DFT results

At the r²SCAN level, CuPS (Pnma, #62) shows a mean atomic volume of 17.3 Å³/atom.
At the r2SCAN+U level, LiCo<sub>2</sub>O<sub>4</sub> (P2/m, #10) shows a mean atomic volume of 9.3 Å³/atom.
At the r2SCAN+rVV10 level, CsCaHF<sub>2</sub> (P4/mmm, #123) shows a mean atomic volume of 18.3 Å³/atom.
According to r²SCAN, Pb<sub>2</sub>GaNbO<sub>6</sub> (R3m, #160) has a mean atomic volume of 12.8 Å³/atom.